Calculated properties

According to HSE06 defect levels and relaxation energies in a Poisson and trap-rate device model, V_O3 (threefold site) with one Sc neighbor in 4 nm of HfO2 over 3.45 nm of SiO2 has a memory window of 4.03 V, a log10 of the retention time in s of 6.76 and a log10 of the erase time in s of -1.54.